orthorhombic Y₆O₅F₈ in No. 21 by DFT (r2SCAN) → shortest Y–F distance 2.17 angstrom, shortest Y–O distance 2.23 angstrom